* peroxo species hosting self-trapped holes (charge state +2) in amorphous In-Ga-Zn-O (cation composition 4:2:3), averaged over sites at the VBM, EF = EC, relative to the pristine film: r²SCAN (remark: a learned potential made the glass; not checked against measurements, and a related check on crystals missed) formation energy (charge +2) 2.51 eV
* Cp adsorbed on Co/Si-terminated CoSi2(110): rev-vdW-DF2 (remark: this method missed its lab check) formation energy (against CH4(g) and H2(g)) 4.89 eV
* interstitial hydrogen near the Si(001)/SiO2 interface (model 2), 0.1 Å into the Si from interface 2, bonded to 2 Si at charge +1, bonded to 1 Si at charge -1, Fermi level at the VBM of Si, against H2 molecules: HSE06 (remark: one site in one model; not checked against measurements) formation energy (charge 0) 0.93 eV
* substitutional N on the O site in amorphous In-Ga-O (In:Ga = 1:2), oxygen position formerly bound to gallium at 1.93, 1.95 and 1.97 Å and indium at 2.15 Å, Fermi level at the bottom of the conduction band, relative to half a molecule each of N2 and O2: DD-PBE0 (remark: a learned potential made the glass; not checked against measurements, and a related check on crystals missed; a single hole may be bound too weakly; one site in one model; may include the glass's own relaxation; includes a lasting rearrangement of the glass) formation energy (charge 0) 4.69 eV